First-principles data

With r²SCAN, we obtain for Ca2C in P4/mmm a shear modulus of 19 GPa and a Young's modulus of 46 GPa.
With r²SCAN+rVV10, we obtain for Ba₃Sn₂ intermetallic in P4₃2₁2, no. 96 a shear modulus of 17 GPa and a Young's modulus of 43 GPa.